DFT results

formula; case; method; remark; result
V_O + 2H defect complex in low-density amorphous InGaZnO₄ (5.24 g cm⁻³); site-averaged; HISS + transition-state theory with r2SCAN prefactors; "a learned potential made the glass; not checked against measurements"; "lg of the lowest-barrier 2 metal–H → H₂ rate in s⁻¹, 0 charge state, 100 °C -7.3; lg of the lowest-barrier 2 metal–H → H₂ rate in s⁻¹, 0 charge state, 250 °C -1.5; lg of the lowest-barrier 2 metal–H → H₂ rate in s⁻¹, 0 charge state, 400 °C 1.8"
O vacancy with one H inside, in amorphous GaZnO (cation ratio Ga:Zn = 1:1); site-averaged; r2SCAN + transition-state theory; "a learned potential made the glass; not checked against measurements"; "log10(rate/s⁻¹) at T = 100 °C, hydroxyl formation from H bound to metal, lowest-barrier hop, defect charge +1 -3.9; log10(rate/s⁻¹) at T = 250 °C, hydroxyl formation from H bound to metal, lowest-barrier hop, defect charge +1 1.0; log10(rate/s⁻¹) at T = 400 °C, hydroxyl formation from H bound to metal, lowest-barrier hop, defect charge +1 3.8"
O-vacancy defect in an a-In-Ga-O film composition of In:Ga = 1:1 (atomic); site-averaged; HSE06 (relaxed in HSE06) + transition-state theory with r2SCAN prefactors; "a learned potential made the glass; not checked against measurements"; "order of magnitude (log10) of the per-second rate of the vacancy's lowest-barrier move at 100 °C, charge state +2 3.2; order of magnitude (log10) of the per-second rate of the vacancy's lowest-barrier move at 250 °C, charge state +2 6.1; order of magnitude (log10) of the per-second rate of the vacancy's lowest-barrier move at 400 °C, charge state +2 7.7"
hydrogen interstitial defect in amorphous In-Ga-Zn oxide of metal composition In:Ga:Zn = 1:4:1; site-averaged; HISS + transition-state theory with r2SCAN prefactors; "a learned potential made the glass; not checked against measurements"; "log10 proton-transfer rate constant (s⁻¹) at 100 °C, O–H···O → O···H–O, lowest-barrier hop, q = +1 3.8; log10 proton-transfer rate constant (s⁻¹) at 250 °C, O–H···O → O···H–O, lowest-barrier hop, q = +1 6.4; log10 proton-transfer rate constant (s⁻¹) at 400 °C, O–H···O → O···H–O, lowest-barrier hop, q = +1 7.9"
O vacancy occupied by two H in amorphous In-Ga-Zn oxide with In:Ga:Zn = 3:1:1; site-averaged; HISS + transition-state theory with r2SCAN prefactors; "a learned potential made the glass; not checked against measurements"; "common logarithm of the jump frequency in s⁻¹ for the lowest-barrier H migration step among metal cations, charge state 0, at 100 °C 3.5; common logarithm of the jump frequency in s⁻¹ for the lowest-barrier H migration step among metal cations, charge state 0, at 250 °C 6.2; common logarithm of the jump frequency in s⁻¹ for the lowest-barrier H migration step among metal cations, charge state 0, at 400 °C 7.7"
O vacancy occupied by two H in amorphous In-Ga-Zn oxide with In:Ga:Zn = 1:1:2; site-averaged; r2SCAN + transition-state theory; "a learned potential made the glass; not checked against measurements; in r2SCAN it would probably ionise first at some sites"; "common logarithm of the jump frequency in s⁻¹ for the lowest-barrier H migration step among metal cations, charge state 0, at 100 °C 2.3; common logarithm of the jump frequency in s⁻¹ for the lowest-barrier H migration step among metal cations, charge state 0, at 250 °C 5.4; common logarithm of the jump frequency in s⁻¹ for the lowest-barrier H migration step among metal cations, charge state 0, at 400 °C 7.2"
an O vacancy holding one H in amorphous Ga2O3; mean over sites; HSE06 (relaxed in HSE06) + transition-state theory with r2SCAN prefactors; "a learned potential made the glass; not checked against measurements"; "log10(rate/s⁻¹) at T = 100 °C, hydroxyl formation from H bound to metal, lowest-barrier hop, defect charge +1 -4.4; log10(rate/s⁻¹) at T = 250 °C, hydroxyl formation from H bound to metal, lowest-barrier hop, defect charge +1 0.5; log10(rate/s⁻¹) at T = 400 °C, hydroxyl formation from H bound to metal, lowest-barrier hop, defect charge +1 3.3"
O vacancy occupied by two H in amorphous In-Ga-Zn oxide with In:Ga:Zn = 2:3:1; site-averaged; HSE06 + transition-state theory with r2SCAN prefactors; "a learned potential made the glass; not checked against measurements; in r2SCAN it would probably ionise first at some sites"; "common logarithm of the jump frequency in s⁻¹ for the lowest-barrier H migration step among metal cations, charge state 0, at 100 °C -2.4; common logarithm of the jump frequency in s⁻¹ for the lowest-barrier H migration step among metal cations, charge state 0, at 250 °C 2.0; common logarithm of the jump frequency in s⁻¹ for the lowest-barrier H migration step among metal cations, charge state 0, at 400 °C 4.4"